Calculated properties

As measured, WO3 (P21/c) has a bulk modulus of 27 GPa. CHGNet 0.3.0 (machine-learned potential) predicts that tungsten oxide (WO₃) (P4/nmm, No. 129) has a bulk modulus of 164 GPa. MACE-MPA-0 (machine-learned potential) gives Li₄SnGe₃N₄O₄ (P1, No. 1) a bulk modulus of 76 GPa. PET-OMAD-S (machine-learned potential) predicts that SnSi₂CGe₂ (Imm2, No. 44) has a bulk modulus of 90 GPa. PBE+D3(BJ) predicts that zirconium molybdenum sulfide (ZrMoS₄) (P-6m2, No. 187) has a bulk modulus of 53 GPa. PET-MAD-S 1.6 (machine-learned potential) predicts that aluminum gallium arsenide (Al₅GaAs₆) (P31m, No. 157) has a bulk modulus of 68 GPa. DFT-PBEsol gives In₄AsPN₂ (P-42m, No. 111) a bulk modulus of 87 GPa. MACE-MPA-0 (machine-learned potential) predicts that In₂Ga₂PSb₃ (Cm, No. 8) has a bulk modulus of 46 GPa. In the lab, GaAs (F-43m) shows a bulk modulus of 75 GPa (cubic). DFT-r2SCAN predicts that zincblende GaAs (F-43m, No. 216) has a bulk modulus of 74 GPa. PET-OMAD-S (machine-learned potential) predicts that ordered Sn₀.₁Ge₀.₁Si₀.₈ (P1, No. 1) has a bulk modulus of 79 GPa. PET-OMat-S (machine-learned potential) predicts that RhNiAl₂ intermetallic (P4/mmm, No. 123) has a bulk modulus of 172 GPa. PET-OMAD-S (machine-learned potential) predicts that ordered Hf₀.₅Ti₀.₅N (Pmmn, No. 59) has a bulk modulus of 262 GPa. DFT-PBEsol predicts that ordered InP₀.₇₅Sb₀.₂₅ (P-43m, No. 215) has a bulk modulus of 58 GPa. PET-OMat-S (machine-learned potential) predicts that palladium platinum germanide (Pd₂Pt₄Ge₃) (Amm2, No. 38) has a bulk modulus of 170 GPa. MACE-MPA-0 (machine-learned potential) predicts that TaCo₂Ag intermetallic (P4/mmm, No. 123) has a bulk modulus of 209 GPa. vdW-DF-C09 predicts that Ba₆N₂BiSb (P-6m2, No. 187) has a bulk modulus of 34 GPa. MACE-MPA-0 (machine-learned potential) gives Zn5CdS2Se4 (R3) a bulk modulus of 56 GPa. DFT-PBEsol predicts that Ba2SnAs2 (Cmc21) has a bulk modulus of 36 GPa. MACE-MPA-0 (machine-learned potential) predicts that HfSnGe₂O₈ (P2/m, No. 10) has a bulk modulus of 194 GPa. SevenNet-l3i5 (machine-learned potential) gives InGa5AsP2Sb3 (Cm) a bulk modulus of 49 GPa. DFT-PBE predicts that ordered Sn₀.₅Si₀.₅ (F-43m, No. 216) has a bulk modulus of 55 GPa. MACE-MPA-0 (machine-learned potential) gives manganese cadmium vanadium oxide (MnCdV₂O₇) (C2, No. 5) a bulk modulus of 90 GPa. DFT-r2SCAN predicts that ordered Cd₀.₅Hg₀.₅Te (P-4m2, No. 115) has a bulk modulus of 40 GPa. DFT-PBE predicts that CoCuAl intermetallic (I4mm, No. 107) has a bulk modulus of 155 GPa. GFN1-xTB (tight binding) predicts that CuAg3Br4 (P-43m) has a bulk modulus of 41 GPa.